PtAl₂ (platinum dialuminide) (Fm-3m), bound N–vacancy pair, with the vacancy on the Pt site, by DFT-r2SCAN (remark: not checked against measurements; the lowest interstitial has a host atom off its site, which may take a high barrier to reach; in the undisturbed crystal it would dissolve less, bind to vacancies much more strongly and perhaps move faster) -> log10 of the vacancy-to-host-atom ratio at which half of the nitrogen is trapped at 100 °C -25.4, log10 of the vacancy-to-host-atom ratio at which half of the nitrogen is trapped at 400 °C -14.2, log10 of the vacancy-to-host-atom ratio at which half of the nitrogen is trapped at 800 °C -8.9
Mo₂C (dimolybdenum carbide) (Pbcn), bound N–vacancy pair, with the vacancy on the C site, by PBEsol on rescaled r2SCAN geometries (remark: not checked against measurements; the lowest interstitial has a host atom off its site, which may take a high barrier to reach; in the undisturbed crystal it would dissolve less, bind to vacancies more strongly and perhaps move faster) -> log10 of the vacancy-to-host-atom ratio at which half of the nitrogen is trapped at 100 °C -27.9, log10 of the vacancy-to-host-atom ratio at which half of the nitrogen is trapped at 400 °C -15.5, log10 of the vacancy-to-host-atom ratio at which half of the nitrogen is trapped at 800 °C -9.7
W2C (P-31m), N trapped at a vacancy of C, the lowest of the inequivalent C sites by r2SCAN+rVV10 on rescaled r2SCAN geometries (remark: not checked against measurements; the lowest interstitial has a host atom off its site, which may take a high barrier to reach; in the undisturbed crystal it would dissolve less, bind to vacancies more strongly and perhaps move faster; includes the vacancy's move to another kind of site) -> log10 of the vacancy-to-host-atom ratio at which half of the nitrogen is trapped at 100 °C -15.0, log10 of the vacancy-to-host-atom ratio at which half of the nitrogen is trapped at 400 °C -8.2, log10 of the vacancy-to-host-atom ratio at which half of the nitrogen is trapped at 800 °C -4.9